First-principles data

At the HSE06 hybrid DFT level, a Ge-for-Zn substitution (GeZn) in zinc blende ZnSe in No. 216 (net charge +2 e) shows a radial distance R of the 4 nearest Se atoms from Ge of 2.40 Å and a k$_{stretch}$(Ge–Se) for the 4 nearest Se atoms of 6.8 eV/Å².